With r2SCAN, we obtain for an O atom (bonded to 2 In and 2 Zn at 2.00 to 2.23 Å) in amorphous InGaZnO4 of low density (4.75 g/cm³) (defect-free, quenched sample 6) (remark: such values missed their lab check; a learned potential made the glass) a quadrupole coupling C_Q of ¹⁷O of -2.55 MHz and a field-gradient asymmetry η of 0.40. With LAK on r2SCAN geometries, we obtain for an O atom (bonded to 2 In, 1 Ga and 1 Zn; 3.11 Å from the defect) at an O vacancy (charge 0; the missing O was bonded to 2 In and 2 Zn; nearest metals In at 1.7 Å, Zn at 2.1 Å, In at 2.2 Å, Zn at 2.6 Å and Ga at 3.2 Å) in amorphous In-Ga-Zn oxide (In:Ga:Zn = 3:1:1) (remark: such values missed their lab check; a learned potential made the glass) a quadrupole coupling C_Q of ¹⁷O of 2.77 MHz. Calculations on an O atom (bonded to 3 Ga; 3.12 Å from the defect) at an O vacancy holding one H (charge +1; as H on metal; the missing O was bonded to 3 Ga; nearest metals Ga at 1.8 Å, Ga at 2.0 Å, Ga at 2.3 Å, Ga at 3.3 Å and Zn at 3.4 Å) in Ga-Zn-O in the amorphous phase (Ga:Zn at. ratio 2:1) with r2SCAN (remark: such values missed their lab check; a learned potential made the glass) yield a quadrupole coupling C_Q of ¹⁷O of 5.72 MHz and a field-gradient asymmetry η of 0.08. Calculations on an O atom (bonded to 1 In, 1 Ga and 1 Zn; 3.43 Å from the defect) at interstitial H (charge -1; as a hydroxyl; nearest metals Ga at 2.5 Å, Ga at 2.6 Å, Ga at 2.6 Å, In at 2.9 Å and In at 2.9 Å) in amorphous In-Ga-Zn-O (In:Ga:Zn = 2:3:1) with r2SCAN (remark: such values missed their lab check; a learned potential made the glass; it may ionize in a larger cell; metals trap two of the electrons, and in HSE06 such forms are almost never as stable as charge +1) yield a quadrupole coupling C_Q of ¹⁷O of 4.95 MHz and a field-gradient asymmetry η of 0.52. With r2SCAN, we obtain for an O atom (bonded to 1 In and 2 Zn at 1.87 to 2.06 Å) in amorphous In-Ga-Zn oxide (In:Ga:Zn = 2:1:1) (defect-free, quenched sample 5) (remark: such values missed their lab check; a learned potential made the glass) a quadrupole coupling C_Q of ¹⁷O of 5.11 MHz and a field-gradient asymmetry η of 0.58. Calculations on an O atom (bonded to 1 Ga and 3 Zn at 1.84 to 2.11 Å) in amorphous In-Ga-Zn-O (In:Ga:Zn = 2:1:3) (melt-quench model no. 2, without defects) with HSE06 on r2SCAN geometries (remark: such values missed their lab check; a learned potential made the glass) yield a quadrupole coupling C_Q of ¹⁷O of -2.70 MHz. With r2SCAN, we obtain for an O atom (bonded to 1 In, 1 Ga and 2 Zn at 1.88 to 2.25 Å) in amorphous In-Ga-Zn-O (In:Ga:Zn = 2:2:1) (melt-quench model no. 2, without defects) (remark: such values missed their lab check; a learned potential made the glass) a quadrupole coupling C_Q of ¹⁷O of -1.93 MHz and a field-gradient asymmetry η of 0.62. With HSE06 on r2SCAN geometries, we obtain for an O atom (neighbours Ga at 1.96 Å (which has 5 O), In at 2.11 Å (6 O), In at 2.11 Å (6 O); 3.52 Å from the defect) at an O vacancy holding one H (charge -1; as H on metal; the missing O was bonded to 2 In and 1 Ga; nearest metals Ga at 1.5 Å, In at 2.0 Å, In at 2.4 Å, Ga at 3.0 Å and Ga at 3.4 Å) in In-Ga-O in the amorphous phase (In:Ga at. ratio 1:2) (remark: such values missed their lab check; a learned potential made the glass; metals trap two of the electrons, and in HSE06 such forms are almost never as stable as charge +1) a quadrupole coupling C_Q of ¹⁷O of 4.94 MHz and a field-gradient asymmetry η of 0.38. Calculations on an O atom (bonded to 3 Ga; 2.63 Å from the defect) at interstitial H (charge -1; as H on metal; nearest metals Ga at 1.6 Å, Ga at 2.1 Å, Ga at 2.8 Å, Ga at 2.8 Å and Ga at 3.5 Å) in amorphous Ga2O3 with LAK on r2SCAN geometries (remark: such values missed their lab check; a learned potential made the glass; usually not the lowest form at this charge) yield a quadrupole coupling C_Q of ¹⁷O of 6.18 MHz. With LAK on r2SCAN geometries, we obtain for an O atom (bonded to 3 Ga at 1.84 to 1.96 Å) in Ga-Zn-O in the amorphous phase (Ga:Zn at. ratio 5:1) (melt-quench model no. 1, without defects) (remark: such values missed their lab check; a learned potential made the glass) a quadrupole coupling C_Q of ¹⁷O of 5.35 MHz. With LAK on r2SCAN geometries, we obtain for an O atom (bonded to 3 In and 1 Zn at 1.98 to 2.48 Å) in amorphous In-Ga-Zn-O (In:Ga:Zn = 4:1:1) (melt-quench model no. 1, without defects) (remark: such values missed their lab check; a learned potential made the glass) a quadrupole coupling C_Q of ¹⁷O of 2.91 MHz. Calculations on an O atom (bonded to 2 In, 1 Ga and 1 Zn at 1.82 to 2.25 Å) in amorphous In-Ga-Zn-O (In:Ga:Zn = 4:2:3) (melt-quench model no. 2, without defects) with r2SCAN (remark: such values missed their lab check; a learned potential made the glass) yield a quadrupole coupling C_Q of ¹⁷O of -2.57 MHz and a field-gradient asymmetry η of 0.78.